Simulation summary

MgRuGa₂ in P2₁/c / r2SCAN / shortest Ru–Ga bond length: 2.46 Å / shortest Mg–Ga bond length: 2.78 Å
RhPdPt₁₄ in Amm2 / r2SCAN / nearest-neighbour Pt–Pt distance: 2.75 Å / shortest Rh–Pd bond length: 2.76 Å / shortest Rh–Pt bond length: 2.76 Å
MgTi₂Pd₃ in P4/mmm / r2SCAN / shortest Ti–Pd bond length: 2.74 Å / shortest Mg–Pd bond length: 2.77 Å
Rb₂CrF₈ in C2/m / r2SCAN / shortest Cr–F bond length: 1.73 Å / nearest-neighbour F–F distance: 1.97 Å / shortest Rb–F bond length: 2.74 Å
Ca2MgReN4 in Pmn21 / r2SCAN / shortest Re–N bond length: 1.83 Å / shortest Mg–N bond length: 2.07 Å / shortest Ca–N bond length: 2.27 Å
Ce₂HSe₂F in P6̄m2 / r2SCAN / shortest Ce–F bond length: 2.39 Å / shortest Ce–H bond length: 2.39 Å / shortest Ce–Se bond length: 3.10 Å
Sc2Mo3Ge4 in Pnma / r2SCAN / shortest Mo–Ge bond length: 2.54 Å / shortest Sc–Ge bond length: 2.74 Å
Rb₂NiBr₆ in Fm3̄m / r2SCAN+U+rVV10 / shortest Ni–Br bond length: 2.44 Å / shortest Rb–Br bond length: 3.59 Å
Sc₃TaCo₄ in Pmmm / r2SCAN / shortest Ta–Co bond length: 2.57 Å / shortest Sc–Co bond length: 2.69 Å
Ti2Zn2In in Cmmm / r2SCAN / nearest-neighbour Zn–Zn distance: 2.44 Å / shortest Zn–In bond length: 2.70 Å / shortest Ti–Zn bond length: 2.80 Å
Co₂NiPt₈ in C2/m / r2SCAN / shortest Co–Pt bond length: 2.63 Å / nearest-neighbour Pt–Pt distance: 2.67 Å / shortest Ni–Pt bond length: 2.68 Å
LaScCo₄B₄ in P4/mmm / r2SCAN / shortest Co–B bond length: 1.96 Å / nearest-neighbour B–B distance: 2.03 Å / shortest Sc–B bond length: 2.69 Å / shortest La–B bond length: 3.05 Å
SrPdSn2Si in I4mm / r2SCAN / shortest Pd–Si bond length: 2.35 Å / shortest Pd–Sn bond length: 2.71 Å / shortest Sr–Si bond length: 3.43 Å
SmPN₃ in C2/c / r2SCAN / nearest-neighbour N–N distance: 1.53 Å / shortest P–N bond length: 1.59 Å / shortest Sm–N bond length: 2.39 Å
GaH2Br5 in P1 / r2SCAN+rVV10 / shortest H–Br bond length: 1.44 Å / shortest Ga–Br bond length: 2.27 Å
Ce₂PI₂ in P3̄m1 / r2SCAN+rVV10 / shortest Ce–P bond length: 2.93 Å / shortest Ce–I bond length: 3.24 Å
Ca₂LaCu₂GaO₇ in P1 / r2SCAN / shortest Ga–O bond length: 1.79 Å / shortest Cu–O bond length: 1.92 Å / shortest Ca–O bond length: 2.29 Å / shortest La–O bond length: 2.41 Å
TiFeCoZn in P4̄m2 / r2SCAN / shortest Fe–Zn bond length: 2.52 Å / shortest Ti–Fe bond length: 2.52 Å / shortest Co–Zn bond length: 2.53 Å / shortest Ti–Co bond length: 2.53 Å
Sc₃MnGa₃ in C2/m / r2SCAN / shortest Mn–Ga bond length: 2.45 Å / nearest-neighbour Ga–Ga distance: 2.53 Å / shortest Sc–Ga bond length: 2.85 Å
Ni₆ZnGa₅ in Cmmm / r2SCAN / shortest Ni–Ga bond length: 2.46 Å / shortest Ni–Zn bond length: 2.51 Å
YFeGe₂O₇ in C2/m / r2SCAN+U / shortest Ge–O bond length: 1.72 Å / shortest Fe–O bond length: 1.98 Å / shortest Y–O bond length: 2.22 Å
CaY2Sc in P4/mmm / r2SCAN / shortest Y–Sc bond length: 3.33 Å / nearest-neighbour Ca–Ca distance: 3.71 Å
ZrW₂O₈ (zirconium tungstate) in C2/m / r2SCAN+rVV10 / shortest W–O bond length: 1.76 Å / shortest Zr–O bond length: 2.07 Å
RbCd₂InBr₆ in C2/c / r2SCAN+rVV10 / shortest Cd–Br bond length: 2.61 Å / shortest In–Br bond length: 3.15 Å / shortest Rb–Br bond length: 3.42 Å
Pd₃Pt₃In in P6₃/m / r2SCAN / shortest Pd–Pt bond length: 2.73 Å / shortest Pt–In bond length: 2.76 Å
LaBr2F in R3m / r2SCAN+rVV10 / shortest La–F bond length: 2.43 Å / shortest La–Br bond length: 3.12 Å
ZrPtPb in F4̄3m / r2SCAN / shortest Pt–Pb bond length: 2.80 Å / shortest Zr–Pt bond length: 2.80 Å
SrEuZrTiO6 in F-43m / r2SCAN / shortest Ti–O bond length: 1.95 Å / shortest Zr–O bond length: 2.07 Å / shortest Eu–O bond length: 2.84 Å / shortest Sr–O bond length: 2.84 Å
TbFeSi in P4/nmm / r2SCAN / shortest Fe–Si bond length: 2.41 Å / shortest Tb–Fe bond length: 2.95 Å
CeCo2CmO6 in P21 / r2SCAN+U / shortest Co–O bond length: 1.89 Å / shortest Ce–O bond length: 2.25 Å / nearest-neighbour distance d(Cm–O): 2.31 Å
CeIrAl in Pnma / r2SCAN / shortest Ir–Al bond length: 2.59 Å / shortest Ce–Ir bond length: 2.83 Å
Tl₅PSe₄Cl₂ in Amm2 / r2SCAN+rVV10 / shortest P–Se bond length: 2.21 Å / shortest Tl–Cl bond length: 3.15 Å / shortest Tl–Se bond length: 3.17 Å